Calculated properties

DFT-PBEsol predicts that CuAsTe [P-3m1] has an average DOS within approximately ±0.2 eV of the Fermi level of 0.335 states/eV per atom, a G_Hill of 17.71 GPa, a Young's modulus (Voigt–Reuss–Hill average) of 48.77 GPa, a single-crystal elastic constant C11 of 91.38 GPa, a single-crystal elastic constant C12 of 64.48 GPa and a single-crystal elastic constant C13 of 44.45 GPa.
MS1 predicts that MgCd2Sn [P4/mmm] (with the lattice vectors of MgAg2Sn) has an average DOS within approximately ±0.2 eV of the Fermi level of 0.328 states/eV per atom and a Fermi-surface average of v_F of 12.49 10⁵ m/s.
DFT (LDA) gives Mg5Ni [P4/mmm] an average DOS within approximately ±0.2 eV of the Fermi level of 0.423 states/eV per atom.
DFT (LDA) gives Zr2WN3 [Immm] an average DOS within approximately ±0.2 eV of the Fermi level of 0.389 states/eV per atom.
AM05 predicts that RhNiCuSn [F-43m] has an average DOS within approximately ±0.2 eV of the Fermi level of 0.599 states/eV per atom and a Fermi-surface average of v_F of 4.550 10⁵ m/s.
rVV10 predicts that HfTiSe2Te2 [P2/m] (uniaxially strained by +1% along [010]) has an average DOS within approximately ±0.2 eV of the Fermi level of 0.314 states/eV per atom, a strain energy per atom of 0.436 meV per atom and a σ_uniaxial (tensile > 0) of 0.516 GPa.
DFT (r2SCAN) predicts that Ta3Sb [Pm-3n] has an average DOS within approximately ±0.2 eV of the Fermi level of 0.372 states/eV per atom.
N12 gives Pb3Te4 [R-3m] an average DOS within approximately ±0.2 eV of the Fermi level of 0.697 states/eV per atom.
DFT-PBEsol gives Re2CoSn3 [Cmmm] an average DOS within approximately ±0.2 eV of the Fermi level of 0.859 states/eV per atom, a G_Hill of 69.30 GPa, a Young's modulus (Voigt–Reuss–Hill average) of 182.4 GPa, a Poisson's ratio ν_H in the Hill approximation of 0.316, a longitudinal acoustic velocity (polycrystalline average) of 4.732 km s⁻¹ and a polycrystalline transverse sound velocity of 2.455 km s⁻¹.
DFT (r2SCAN) gives AlHf4N4 [I4/m] (at 16 GPa) an average DOS within approximately ±0.2 eV of the Fermi level of 0.374 states/eV per atom.
OFR2 gives WPt2In [P4/mmm] an average DOS within approximately ±0.2 eV of the Fermi level of 0.617 states/eV per atom.
DFT (r2SCAN) gives ZrW2Si2 [P4/mbm] an average DOS within approximately ±0.2 eV of the Fermi level of 0.606 states/eV per atom.
WC predicts that LaCu2GaGe [I4mm] has an average DOS within approximately ±0.2 eV of the Fermi level of 0.383 states/eV per atom.
OFR2 gives CaLa2Te3 [P-3m1] an average DOS within approximately ±0.2 eV of the Fermi level of 0.468 states/eV per atom.
DFT-PBEsol predicts that AlLa3Y2 [P4/mmm] (with the lattice vectors of MgLa3Y2) has an average DOS within approximately ±0.2 eV of the Fermi level of 1.410 states/eV per atom, a Drude ħω_p (rms average over x, y and z) of 3.275 eV, a Drude ħω_p (ab-plane component) of 3.525 eV, a bare c-axis plasma frequency ω_p,c of 2.708 eV, a direction-averaged ρλ of 15.21 10⁻¹⁶ Ω m² and a ρλ figure of merit for basal-plane transport of 13.21 10⁻¹⁶ Ω m².
DFT (r2SCAN) predicts that TiTaVRh [F-43m] has an average DOS within approximately ±0.2 eV of the Fermi level of 1.027 states/eV per atom, a Fermi-surface average of v_F of 2.677 10⁵ m/s, a Drude ħω_p (rms average over x, y and z) of 4.311 eV and a direction-averaged ρλ of 10.08 10⁻¹⁶ Ω m².
vdW-DF-C09 gives HfRuNiSi2 [I-4m2] an average DOS within approximately ±0.2 eV of the Fermi level of 0.455 states/eV per atom.
DFT-PBEsol predicts that MgPt2In [I4/mmm] (under biaxial strain of -3% in the (001) plane) has an average DOS within approximately ±0.2 eV of the Fermi level of 0.217 states/eV per atom, a Fermi-surface average of v_F of 11.33 10⁵ m/s, a strain energy per atom of 22.80 meV per atom and an average of the two in-plane principal stresses (tension taken as positive) of -7.962 GPa.
HLE17 predicts that GaAl3NAs3 [R3m] has an average DOS within approximately ±0.2 eV of the Fermi level of 0.056 states/eV per atom.
HISS+SOC gives LuScZnIn [I4/mmm] (under biaxial strain of +3% in the (110) plane) an average DOS within approximately ±0.2 eV of the Fermi level of 0.496 states/eV per atom, a strain energy per atom of 10.07 meV per atom and an average of the two in-plane principal stresses (tension taken as positive) of 2.527 GPa.
DFT-PBEsol gives PdFeOTe [P4/nmm] an average DOS within approximately ±0.2 eV of the Fermi level of 0.797 states/eV per atom, a spin polarization near E_F of -37.90 % and a maximum spin magnetic moment on a single atom of 2.724 μ_B.
DFT-PBEsol predicts that Nb4Pd [Fmmm] has an average DOS within approximately ±0.2 eV of the Fermi level of 1.001 states/eV per atom.
DFT (LDA) predicts that YPd2Al [P63/mmc] (P = 6 GPa) has an average DOS within approximately ±0.2 eV of the Fermi level of 0.547 states/eV per atom.
BEEF-vdW gives D022 TaNi3 [I4/mmm] (under biaxial strain of -3.6% in the (001) plane) an average DOS within approximately ±0.2 eV of the Fermi level of 0.387 states/eV per atom, a Fermi-surface average of v_F of 4.344 10⁵ m/s, a strain energy per atom of 38.63 meV per atom and an average of the two in-plane principal stresses (tension taken as positive) of -14.46 GPa.